Computed values

GaSi2N2 (P-3m1) by r2SCAN+rVV10 -> width of the clear window above the lowest plasmon 0.00 eV, width of the hyperbolic range of photon energy 2.20 eV, chroma C* 10, lightness L* 86, redness a* -3, yellowness b* 10
Ca2PdGe3 (P6/mmm) by r²SCAN -> width of the clear window above the lowest plasmon 0.01 eV, width of the hyperbolic range of photon energy 0.00 eV, chroma C* 7, lightness L* 72, redness a* -5, yellowness b* -4
YSeS (P4/nmm, No. 129) by r²SCAN -> width of the clear window above the lowest plasmon 0.00 eV, width of the hyperbolic range of photon energy 2.04 eV, chroma C* 47, lightness L* 76, redness a* 5, yellowness b* 47
InZrS2 (R-3m, No. 166) by r²SCAN -> width of the clear window above the lowest plasmon 0.00 eV, width of the hyperbolic range of photon energy 0.77 eV, chroma C* 21, lightness L* 59, redness a* -9, yellowness b* -19
LiSc2O3 (I4_1/amd, No. 141) by r²SCAN -> width of the clear window above the lowest plasmon 3.15 eV, width of the hyperbolic range of photon energy 0.00 eV, chroma C* 71, lightness L* 72, redness a* 5, yellowness b* 71
KSr3F6 (R-3m, No. 166) by r²SCAN -> width of the clear window above the lowest plasmon 8.53 eV, width of the hyperbolic range of photon energy 1.33 eV, chroma C* 18, lightness L* 46, redness a* -16, yellowness b* -7
ZrHCl2 (Cmcm, No. 63) by r²SCAN -> width of the clear window above the lowest plasmon 0.92 eV, width of the hyperbolic range of photon energy 1.92 eV, chroma C* 37, lightness L* 53, redness a* 20, yellowness b* 30
K2Au3BH4 (P3) by r2SCAN+rVV10 -> width of the clear window above the lowest plasmon 0.00 eV, width of the hyperbolic range of photon energy 1.85 eV, chroma C* 1, lightness L* 72, redness a* 0.00, yellowness b* 1
CaBiI (P4/nmm) by r²SCAN -> width of the clear window above the lowest plasmon 0.00 eV, width of the hyperbolic range of photon energy 2.03 eV, chroma C* 31, lightness L* 73, redness a* 13, yellowness b* 28
rutile niobium dioxide by r²SCAN -> width of the clear window above the lowest plasmon 0.72 eV, width of the hyperbolic range of photon energy 1.36 eV, chroma C* 4, lightness L* 65, redness a* 0.00, yellowness b* 4
Li2BC (R-3m, No. 166) by r2SCAN+rVV10 -> width of the clear window above the lowest plasmon 0.00 eV, width of the hyperbolic range of photon energy 0.72 eV, chroma C* 48, lightness L* 60, redness a* 43, yellowness b* 21
NaLi2Ge (Fm-3m, No. 225) by r²SCAN -> width of the clear window above the lowest plasmon 0.69 eV, width of the hyperbolic range of photon energy 0.00 eV, chroma C* 54, lightness L* 44, redness a* 54, yellowness b* -8